DFT results

r2SCAN meta-GGA run on Sr3CuRhO6 (No. 15) finished: formation energy = -2.13 eV/atom
r2SCAN+rVV10 with HSE06 band edges run on CaAcAgTe3 (P21/m), Ca on Ag's site, in the growth that favours it most finished: formation energy in the +1 charge state with the Fermi level at the valence band maximum = 0.91 eV, formation energy in the 0 charge state with the Fermi level at the valence band maximum = 2.35 eV, formation energy in the -1 charge state with the Fermi level at the valence band maximum = 4.08 eV